DFT results

r²SCAN+SOC predicts that Zr2NbCN2 (I4/mmm) has a density of states within about 0.4 eV of the Fermi level of 0.302 states/eV per atom.
r²SCANh predicts that Hf2Pt2AlBi (I-42d) has a calculated band gap of 1.35 eV.